Crystal; Space group; Case; Functional; Remark; Result; observed
SnSe2 (tin diselenide); -; free-standing 2D crystal, biaxial in-plane strain ε = +3%; HSE; -; ionization potential 6.76 eV; -
PbSi2; P3m1; -; GGA-PBEsol; -; density of states within about 0.2 eV of the Fermi level 0.107 states/eV per atom; -
Fe8Mo3Ti; P3m1; ε = -1.5% along [0001], all other strain components zero; LDA; -; "mean distance to the nearest neighbour 2.373 Å; shortest distance from Mo to its first shell of neighbours 2.651 Å; longest distance from Mo to its first shell of neighbours 2.832 Å"; -
Au (gold); -; 7.5 GPa; RPBE; -; "density of states within about 0.2 eV of the Fermi level 0.279 states/eV per atom; mean Fermi velocity 13.84 10⁵ m/s"; -
Ru5Nb2Ta2Ti; P4/mmm; -; PET-MAD-S 1.6 (machine-learned potential); -; formation energy -0.42 eV/atom; -
PbSnSSe; -; free-standing 2D crystal; LDA; doubtful; ionization potential 4.83 eV; -
CrZr2Hf; Pmmm; -3% (010) biaxial strain; MACE-MPA-0 (machine-learned potential); -; "energy relative to the unstrained cell 15.16 meV/atom; mean in-plane stress, positive in tension -3.926 GPa"; -
CrSi2; Fm-3m; -; WC; -; formation energy 0.16 eV/atom; CrSi2 (hexagonal, P6222): formation enthalpy -100.5 kJ/mol (298 K)